Within r2SCAN ΔSCF on r2SCAN+rVV10 geometries, a surface Ir atom (bonded to 9 Ir, and to Cl of the adsorbate; level with the adsorbate-free surface's top heavy atom; one of 3 alike) beside the adsorbed product of the step HfCl4 → HfCl3* + Cl* on bare Ir(111) (coverage 0.98 per nm²) (remark: its lab check passed, but had no case like this; the product may have lower forms) is found to have a core-level Ir 4f7/2 binding energy (from the Fermi level, calibrated to one measured line) of 60.41 eV, a core-level Ir 4f7/2 binding-energy shift (relative to the substrate's own line) of -0.40 eV, an initial-state part of the Ir 4f7/2 shift (relative to the substrate's own line) of -0.38 eV and a final-state (screening) part of the Ir 4f7/2 shift (relative to the substrate's own line) of -0.02 eV.